Simulation summary

beta′-NiLiPO4
functional: r2SCAN, with a whole hole
cross-section at the first peak of the O K edge with a whole hole: 0.211 Mb
first peak of the O K edge with a whole hole: 532.49 eV
first inflection of the O K edge with a whole hole: 532.0 eV
tallest peak of the O K edge with a whole hole: 536.3 eV

trigonal NiKIO6 (space group P312)
functional: r2SCAN, with a whole hole
cross-section at the first peak of the O K edge with a whole hole: 0.886 Mb
first peak of the O K edge with a whole hole: 529.76 eV
first inflection of the O K edge with a whole hole: 529.3 eV
tallest peak of the O K edge with a whole hole: 530.9 eV

Al4V2O9 (space group P-3c1)
functional: r2SCAN, with a whole hole
cross-section at the first peak of the O K edge with a whole hole: 0.588 Mb
first peak of the O K edge with a whole hole: 533.78 eV
first inflection of the O K edge with a whole hole: 532.4 eV
tallest peak of the O K edge with a whole hole: 537.8 eV

rhombohedral FeYO3 (space group R-3c)
functional: r2SCAN, with a whole hole
cross-section at the first peak of the O K edge with a whole hole: 1.177 Mb
first peak of the O K edge with a whole hole: 533.7 eV
first inflection of the O K edge with a whole hole: 529.7 eV
tallest peak of the O K edge with a whole hole: 533.7 eV